DFT results

When the (110) surface of VFe4Pt5 (P4/mmm) (7.6 Å film) is calculated with r2SCAN meta-GGA, the mean distance to the closest neighbouring atom is 2.633 angstrom, the geometric slab thickness excluding atomic radii is 5.967 angstrom and the smallest interatomic separation is 2.595 angstrom. We ran DFT (PBEsol) on a (100) film of TiNiSi2 (about 11 Å thick (on the ordered crystal's own axes), with Zr for the outermost Ti) and found that its mean distance to the closest neighbouring atom is 2.410 angstrom, its z<sub>max</sub> − z<sub>min</sub> of the atomic positions is 9.169 angstrom and its d<sub>NN</sub> between a substituted site and the rest of the film is 2.686 angstrom.